First-principles data

Task: estimate the DFT-PBE result for Cr$_3$B$_4$ (space group No. 71).
Answer: longest Cr bond length in the first coordination shell 2.335 Å